SiH2I2 adsorbed on bare RuAl(110), coverage 1.00 per nm², intact by rev-vdW-DF2 (remark: at best metastable, as a reacted form is lower in r2SCAN+rVV10) => length of the shortest adsorbate-to-surface I-Ru bond 2.71 Å
CH3CH2I adsorbed on the (0001) face of ruthenium with an existing adlayer of 1.9 EtCp/nm², surface cell area 1.59 nm² by rev-vdW-DF2 => d(I_ads–Ru_surf), shortest 2.71 Å, longest carbon-hydrogen bond length in the adsorbate 1.11 Å, C–C bond length in the adsorbate 1.50 Å, carbon–iodine bond length in the adsorbate 2.34 Å
EtI adsorbed on bare RuO2(110), undissociated, 0.85 molecules/nm² by vdW-DF2 => length of the shortest adsorbate-to-surface I-Ru bond 2.93 Å